Computed values

DFT-r2SCAN run on intermetallic Sr3Rh2Sn4 (#12), 119Sn Mössbauer spectroscopy finished: ⟨δ⟩ relative to CaSnO3 or SnO2 = 2.00 mm/s
DFT-r2SCAN run on palladium tin antimonide Pd15Sn4Sb (#123), 119Sn Mössbauer spectroscopy finished: ⟨δ⟩ relative to CaSnO3 or SnO2 = 1.70 mm/s
DFT-r2SCAN run on intermetallic La2Pd3AlSn4 (#115), 119Sn Mössbauer spectroscopy finished: ⟨δ⟩ relative to CaSnO3 or SnO2 = 1.74 mm/s
DFT-r2SCAN run on intermetallic Ba2ZnSn2 (#12), 119Sn Mössbauer spectroscopy finished: ⟨δ⟩ relative to CaSnO3 or SnO2 = 1.97 mm/s
DFT-r2SCAN run on iridium tin boride Ir7Sn4B3 (#176), 119Sn Mössbauer spectroscopy finished: ⟨δ⟩ relative to CaSnO3 or SnO2 = 1.61 mm/s
DFT-r2SCAN run on intermetallic LaNiIrSn2 (#129), 119Sn Mössbauer spectroscopy finished: ⟨δ⟩ relative to CaSnO3 or SnO2 = 1.63 mm/s
DFT-r2SCAN run on intermetallic Sc3Sn4 (#63), 119Sn Mössbauer spectroscopy finished: ⟨δ⟩ relative to CaSnO3 or SnO2 = 2.05 mm/s
DFT-r2SCAN run on intermetallic La2GaSn2 (#12), 119Sn Mössbauer spectroscopy finished: ⟨δ⟩ relative to CaSnO3 or SnO2 = 1.92 mm/s
DFT-r2SCAN run on niobium molybdenum tin carbide Nb4Mo2Sn3C3 (#15), 119Sn Mössbauer spectroscopy finished: ⟨δ⟩ relative to CaSnO3 or SnO2 = 1.94 mm/s